First-principles data

orthorhombic FeNiB2(010) in Amm2, thickness t = 8.6 Å by GGA-PBEsol → net moment 0.27 μB per atom
orthorhombic FeTeS in Pmn2_1 by GGA-PBEsol → volume 16.6 Å³ per atom